Computed values

surface-bound CH3C on the (111) facet of iridium, A = 1.03 nm² by optB88-vdW//rev-vdW-DF2 (remark: a forced packing, past saturation) → mean energy of formation per adsorbate from CH4(g) and H2(g) at 10.7 per nm² 1.61 eV, mean energy of formation per adsorbate from CH4(g) and H2(g) at 11.6 per nm² 1.90 eV